Calculated properties

| formula | space group | theory | density [g/cm³] | energy above competing phases [meV/atom] |
|---|---|---|---|---|
| Cd2AsI | I-42d | GGA-PBEsol | 5.38 | 15 |